Q: What does SCAN give for hexagonal NbIr<sub>3</sub> in P6<sub>3</sub>/mmc, #194?
A: The electronic DOS in a window of about ±0.2 eV centered on the Fermi energy is 0.293 states/eV per atom.

Task: estimate the MACE-MPA-0 (machine-learned potential) result for tetragonal DyMn<sub>2</sub>Si<sub>2</sub> in I4/mmm, #139 (remark: without LO-TO splitting).
Answer: highest optical phonon frequency at Γ 349 cm⁻¹

Task: estimate the DFT-PBEsol result for Zr4Zn3In in P4/mmm (on the lattice of Zr4Au3In).
Answer: electronic DOS in a window of about ±0.2 eV centered on the Fermi energy 0.878 states/eV per atom

Task: estimate the DFT-HSE06 result for rhombohedral SrAlInSnO<sub>6</sub> in R3, #146 ((11-20) plane strained biaxially by -1%).
Answer: theoretical band gap 4.53 eV